Computed values

## Bi2Mg4O9 (P-3c1)
DFT-r2SCAN results
formation energy: -2.04 eV/atom